Simulation summary

rutile TiO2 (space group P42/mnm, tetragonal), substitutional osmium impurity at the titanium site, charge +3, spin 1/2, about D2h symmetry, nucleus: Ti with 6 O at 1.85 to 2.07 Å, 3.07 Å from the atom with the most spin, mean of 2 alike by PBEsol on HSE06 geometries (remark: hardly checked against measurements for such a metal) → ⁴⁷Ti isotropic hyperfine coupling constant -13.0 MHz, axial component of the ⁴⁷Ti hyperfine tensor, (A∥ − a_iso)/2 -1.82 MHz